Simulation summary

amorphous In-Zn oxide (In:Zn = 2:1), 24 Zn atoms, defect-free, quenched sample 8
functional: r2SCAN meta-GGA
remark: not checked against measurements; a learned potential made the glass
atom-to-atom spread (1σ) of the initial-state Zn 1s shift: 0.31 eV
lowest initial-state Zn 1s BE shift relative to the site average: -0.57 eV
maximum ΔEB(Zn 1s) (initial-state, relative to the atoms' mean): 0.63 eV